{"formula": "Na₆WP₄", "sg": "P6₃mc, hexagonal", "xc": "r2SCAN meta-GGA", "band gap pressure coefficient [meV/GPa]": 11.9, "calculated dE_g/d ln V [eV]": -0.38, "calculated dE_g^dir/d ln V [eV]": -0.32, "hydrostatic bulk modulus [GPa]": 32.0}
{"formula": "TeSe", "sg": "P1, triclinic", "xc": "r2SCAN+rVV10", "band gap pressure coefficient [meV/GPa]": -183, "calculated dE_g/d ln V [eV]": 3.37, "calculated dE_g^dir/d ln V [eV]": 3.93, "hydrostatic bulk modulus [GPa]": 18.4}
{"formula": "Na₂Pd₃O₄", "sg": "Immm, orthorhombic", "xc": "r2SCAN meta-GGA", "band gap pressure coefficient [meV/GPa]": 17.8, "calculated dE_g/d ln V [eV]": -1.74, "calculated dE_g^dir/d ln V [eV]": -1.77, "hydrostatic bulk modulus [GPa]": 97.8}
{"formula": "ScGaO₃", "sg": "P6₃/mmc, hexagonal", "xc": "r2SCAN meta-GGA", "band gap pressure coefficient [meV/GPa]": 35.4, "calculated dE_g/d ln V [eV]": -7.21, "calculated dE_g^dir/d ln V [eV]": -7.78, "hydrostatic bulk modulus [GPa]": 203}
{"formula": "C₇H₆AgNO₂", "sg": "Pna2₁, orthorhombic", "xc": "r2SCAN+rVV10", "band gap pressure coefficient [meV/GPa]": -72.2, "calculated dE_g/d ln V [eV]": 1.21, "calculated dE_g^dir/d ln V [eV]": 0.90, "hydrostatic bulk modulus [GPa]": 16.8}
{"formula": "MgTaVO6", "sg": "P42nm", "xc": "r2SCAN meta-GGA", "band gap pressure coefficient [meV/GPa]": 9.3, "calculated dE_g/d ln V [eV]": -1.80, "calculated dE_g^dir/d ln V [eV]": -2.32, "hydrostatic bulk modulus [GPa]": 193}
{"formula": "P₄N₄Cl₈", "sg": "P4₂/n, tetragonal", "xc": "r2SCAN+rVV10", "band gap pressure coefficient [meV/GPa]": 11.2, "calculated dE_g/d ln V [eV]": -0.14, "calculated dE_g^dir/d ln V [eV]": -0.31, "hydrostatic bulk modulus [GPa]": 12.2}
{"formula": "Ca2Ge", "sg": "Fm-3m", "xc": "r2SCAN meta-GGA", "band gap pressure coefficient [meV/GPa]": -25.5, "calculated dE_g/d ln V [eV]": 0.97, "calculated dE_g^dir/d ln V [eV]": 1.21, "hydrostatic bulk modulus [GPa]": 38.2}
{"formula": "Ba3CaSe4", "sg": "Cmmm", "xc": "r2SCAN+rVV10", "band gap pressure coefficient [meV/GPa]": -47.8, "calculated dE_g/d ln V [eV]": 2.05, "calculated dE_g^dir/d ln V [eV]": 2.01, "hydrostatic bulk modulus [GPa]": 43.0}
{"formula": "SrHfVO5", "sg": "C2/c", "xc": "r2SCAN+U", "band gap pressure coefficient [meV/GPa]": 4.8, "calculated dE_g/d ln V [eV]": -0.49, "calculated dE_g^dir/d ln V [eV]": -0.15, "logarithmic derivative of the magnetic moment with respect to volume": 0.13, "hydrostatic bulk modulus [GPa]": 101}
{"formula": "Rb2TiO3", "sg": "Cmce", "xc": "r2SCAN meta-GGA", "band gap pressure coefficient [meV/GPa]": 33.3, "calculated dE_g/d ln V [eV]": -1.15, "calculated dE_g^dir/d ln V [eV]": -0.92, "hydrostatic bulk modulus [GPa]": 34.5}
{"formula": "RbSb2Se4", "sg": "P-1", "xc": "r2SCAN+rVV10", "band gap pressure coefficient [meV/GPa]": -73.9, "calculated dE_g/d ln V [eV]": 1.49, "hydrostatic bulk modulus [GPa]": 20.1}
{"formula": "Sr₃Al₂N₄", "sg": "Pnna, orthorhombic", "xc": "r2SCAN meta-GGA", "band gap pressure coefficient [meV/GPa]": 41.7, "calculated dE_g/d ln V [eV]": -3.88, "calculated dE_g^dir/d ln V [eV]": -3.89, "hydrostatic bulk modulus [GPa]": 93.1}
{"formula": "Zn₂(O₂)F₄", "sg": "C2/m, monoclinic", "xc": "r2SCAN+rVV10", "band gap pressure coefficient [meV/GPa]": 172, "calculated dE_g/d ln V [eV]": -4.20, "calculated dE_g^dir/d ln V [eV]": -2.33, "logarithmic derivative of the magnetic moment with respect to volume": -0.02, "hydrostatic bulk modulus [GPa]": 24.5}
{"formula": "K₂Bi(IO₃)₅", "sg": "Aem2, orthorhombic", "xc": "r2SCAN meta-GGA", "band gap pressure coefficient [meV/GPa]": -67.2, "calculated dE_g/d ln V [eV]": 2.09, "calculated dE_g^dir/d ln V [eV]": 2.27, "hydrostatic bulk modulus [GPa]": 31.1}
{"formula": "AgNO3", "sg": "R3m", "xc": "r2SCAN meta-GGA", "band gap pressure coefficient [meV/GPa]": -58.2, "calculated dE_g/d ln V [eV]": 2.21, "hydrostatic bulk modulus [GPa]": 38.0, "experiment": "AgNO3 (Pbca): bulk modulus = 28.8 GPa"}
{"formula": "C12H12F3NO3S", "sg": "P1", "xc": "r2SCAN+rVV10", "band gap pressure coefficient [meV/GPa]": -82.4, "calculated dE_g/d ln V [eV]": 1.04, "calculated dE_g^dir/d ln V [eV]": 1.01, "hydrostatic bulk modulus [GPa]": 12.7}
{"formula": "Li2HfF6", "sg": "P-31m", "xc": "r2SCAN meta-GGA", "band gap pressure coefficient [meV/GPa]": 9.0, "calculated dE_g/d ln V [eV]": -0.60, "calculated dE_g^dir/d ln V [eV]": -0.68, "hydrostatic bulk modulus [GPa]": 66.4}
{"formula": "Na2WO4", "sg": "Fd-3m", "xc": "r2SCAN meta-GGA", "band gap pressure coefficient [meV/GPa]": 16.9, "calculated dE_g/d ln V [eV]": -1.02, "calculated dE_g^dir/d ln V [eV]": -1.06, "hydrostatic bulk modulus [GPa]": 60.3}
{"formula": "Cu₂CdSiSe₄", "sg": "I4̄2m, tetragonal", "xc": "r2SCAN meta-GGA", "band gap pressure coefficient [meV/GPa]": 60.2, "calculated dE_g/d ln V [eV]": -4.05, "calculated dE_g^dir/d ln V [eV]": -4.05, "hydrostatic bulk modulus [GPa]": 67.3}
{"formula": "rock-salt BaS", "sg": "Fm-3m", "xc": "r2SCAN+rVV10", "band gap pressure coefficient [meV/GPa]": -31.5, "calculated dE_g/d ln V [eV]": 1.47, "calculated dE_g^dir/d ln V [eV]": 2.12, "hydrostatic bulk modulus [GPa]": 46.6, "experiment": "bulk modulus = 55.6 GPa"}
{"formula": "orthorhombic SiAs2", "sg": "Pbam", "xc": "r2SCAN+rVV10", "band gap pressure coefficient [meV/GPa]": -144, "calculated dE_g/d ln V [eV]": 2.91, "calculated dE_g^dir/d ln V [eV]": 3.64, "hydrostatic bulk modulus [GPa]": 20.2}
{"formula": "SrCrP₂O₇", "sg": "P2₁/c, monoclinic", "xc": "r2SCAN+U", "band gap pressure coefficient [meV/GPa]": 18.3, "calculated dE_g/d ln V [eV]": -1.22, "calculated dE_g^dir/d ln V [eV]": -1.21, "logarithmic derivative of the magnetic moment with respect to volume": 0.04, "hydrostatic bulk modulus [GPa]": 66.7}
{"formula": "C₂H₆Br₂SSe", "sg": "P2₁/c, monoclinic", "xc": "r2SCAN+rVV10", "band gap pressure coefficient [meV/GPa]": -23.2, "calculated dE_g/d ln V [eV]": 0.26, "calculated dE_g^dir/d ln V [eV]": 0.26, "hydrostatic bulk modulus [GPa]": 11.3}
{"formula": "CuAlW₂O₈", "sg": "P2/c, monoclinic", "xc": "r2SCAN meta-GGA", "band gap pressure coefficient [meV/GPa]": -9.3, "calculated dE_g/d ln V [eV]": 1.75, "calculated dE_g^dir/d ln V [eV]": 1.76, "hydrostatic bulk modulus [GPa]": 188}
{"formula": "Ba₂MgV₂Si₄O₁₄", "sg": "P1, triclinic", "xc": "r2SCAN+U", "band gap pressure coefficient [meV/GPa]": 17.1, "calculated dE_g/d ln V [eV]": -1.31, "calculated dE_g^dir/d ln V [eV]": -1.06, "logarithmic derivative of the magnetic moment with respect to volume": 0.28, "hydrostatic bulk modulus [GPa]": 76.8}
{"formula": "Ca₂SnSe₃", "sg": "Immm, orthorhombic", "xc": "r2SCAN+rVV10", "band gap pressure coefficient [meV/GPa]": -36.8, "calculated dE_g/d ln V [eV]": 2.00, "calculated dE_g^dir/d ln V [eV]": 2.02, "hydrostatic bulk modulus [GPa]": 54.2}
{"formula": "MoO(PO4)", "sg": "Cc", "xc": "r2SCAN+U", "band gap pressure coefficient [meV/GPa]": -18.7, "calculated dE_g/d ln V [eV]": 0.96, "logarithmic derivative of the magnetic moment with respect to volume": 0.05, "hydrostatic bulk modulus [GPa]": 51.2}
{"formula": "MnV₅O₁₂", "sg": "C2, monoclinic", "xc": "r2SCAN+U", "band gap pressure coefficient [meV/GPa]": -30.2, "calculated dE_g/d ln V [eV]": 1.93, "calculated dE_g^dir/d ln V [eV]": 1.52, "logarithmic derivative of the magnetic moment with respect to volume": -0.12, "hydrostatic bulk modulus [GPa]": 63.9}
{"formula": "Rb3OBr", "sg": "Pm-3m", "xc": "r2SCAN+rVV10", "band gap pressure coefficient [meV/GPa]": 38.7, "calculated dE_g/d ln V [eV]": -0.81, "calculated dE_g^dir/d ln V [eV]": -0.81, "hydrostatic bulk modulus [GPa]": 21.1}
{"formula": "Cu₂ZrTeSe₂", "sg": "C2/m, monoclinic", "xc": "r2SCAN meta-GGA", "band gap pressure coefficient [meV/GPa]": -61.5, "calculated dE_g/d ln V [eV]": 2.37, "calculated dE_g^dir/d ln V [eV]": 1.55, "hydrostatic bulk modulus [GPa]": 38.5}
{"formula": "KCaCl3", "sg": "Pm-3m", "xc": "r2SCAN+rVV10", "band gap pressure coefficient [meV/GPa]": 77.6, "calculated dE_g/d ln V [eV]": -2.22, "calculated dE_g^dir/d ln V [eV]": -2.16, "hydrostatic bulk modulus [GPa]": 28.6}